Crystal, Symmetry, Method, Remark, Formation energy referenced to the P4/mmm phases of LaCr2Si2C and LaCr2Ge2C [meV atom⁻¹]
Cr2LaSiGeC, #99, r²SCAN, doubtful: it includes the strain energy of another functional's geometry, 2.935